Simulation summary

- Hf2Si (I4/mcm), 0.2 at.% excess Si: RPBE + dilute-defect thermodynamics (remark: the same calculation in r2SCAN missed its lab check on diffusion in compounds) effective activation energy at 300 °C of diffusion by the Hf vacancy, formation plus migration (along c) 4.54 eV, effective activation energy at 300 °C of diffusion by the Si vacancy, formation plus migration (along c) 5.62 eV, effective activation energy at 300 °C of diffusion by the Hf antisite-vacancy pair, formation plus migration (along c) 11.70 eV, effective activation energy at 300 °C of diffusion by the Si antisite-vacancy pair, formation plus migration (along c) 3.88 eV, effective activation energy at 300 °C of diffusion by the divacancy, formation plus migration (along c) 7.26 eV, effective activation energy at 300 °C of diffusion by the Si interstitial, formation plus migration (along c) 3.13 eV
- HfSi<sub>2</sub> (hafnium disilicide) (#63), 0.2 at% Hf above stoichiometry: r²SCAN + dilute-defect thermodynamics (remark: this method missed its lab check on diffusion in compounds; a lower path may exist) effective activation energy at 300 °C of diffusion by the Hf vacancy, formation plus migration (along b) 8.24 eV, effective activation energy at 300 °C of diffusion by the Hf interstitial, formation plus migration (along b) 9.44 eV